Calculated properties

Q: What does LAK on r2SCAN geometries give for a Zn atom (bonded to 3 O; to 4 O without the defect; 1.83 Å from the defect) at an O vacancy (charge 0; the missing O was bonded to 1 In, 1 Ga and 1 Zn; nearest metals In at 1.6 Å, Ga at 1.7 Å, Zn at 1.8 Å, In at 3.7 Å and Zn at 4.0 Å) in low-density non-crystalline InGaZnO<sub>4</sub> (mass density 4.75 g/cm³) (remark: such values missed their lab check; a learned potential made the glass)?
A: The ⁶⁷Zn quadrupolar coupling constant C_Q is -17.9 MHz.